Computed values

The reaction O-H* + Si2H6 → O-SiH3* + SiH4 on a-SiO2 with an OH site density of 4.1 sites/nm² (1.45 nm² cell) was studied in optB88-vdW//r2SCAN+rVV10 (remark: not checked against measurements; one patch of a glass that a learned potential made; the slab has a lower form), where its ΔE_rxn (separated reactants → separated products) equals -1.20 eV.
I elimination from adsorbed cyclo[CH(SiI2)CHCHCHCH] to adsorbed cyclo[CH(SiI)CHCHCHCH] plus adsorbed I on the Si-terminated Mo3Si(110) surface was studied in harmonic transition-state theory on RPBE//rev-vdW-DF2, where its log10 of the rate constant of the forward reaction in s⁻¹ at 200 °C equals 10.1, its log10 of the rate constant of the forward reaction in s⁻¹ at 300 °C equals 10.5, its log10 of the rate constant of the forward reaction in s⁻¹ at 400 °C equals 10.8 and its lg(k_rev/s⁻¹) at 300 °C, site-normalised, unit coverages equals 10.7.
Within PBE0-D3(BJ)/SMD//B3LYP-D4 with no outer waters, the aqueous conversion of [Co(C2H3O2)2(H2O)4] (octahedral, quartet, ligand bound by 2 carboxyl O) to [Co(C2H3O2)2(H2O)2] (octahedral, quartet, ligand bound by 4 carboxyl O) (balanced by liquid water; ligand, in any protonation state: acetate) (remark: not checked against measurements) is found to have a Gibbs energy change under standard-state conditions at 25 °C of -6.6 kJ mol⁻¹.
SrMg2Pd (Cmcm) (r2SCAN structure, axes a < c < b) was studied in DFT-r2SCAN, where its specific Sharvin conductance, (001) plane equals 0.566 ×10¹⁵ S/m², its specific Sharvin conductance, (100) plane equals 0.451 ×10¹⁵ S/m², its specific Sharvin conductance, (010) plane equals 0.302 ×10¹⁵ S/m², its specific Sharvin conductance, (110) plane equals 0.460 ×10¹⁵ S/m², its specific Sharvin conductance, (101) plane equals 0.509 ×10¹⁵ S/m² and its specific Sharvin conductance, (011) plane equals 0.512 ×10¹⁵ S/m².